Calculations on the ligand transfer O* + COF2 → O-COF* + F*, which hands F to a top Hf atom (originally bonded to 6 O) on bare monoclinic HfO2(-111) (1.31 nm² cell) with r2SCAN+rVV10 yield a bond distance of the new F–Hf bond in the final state of 1.93 Å and a bond distance of the new C–O bond in the final state of 1.27 Å.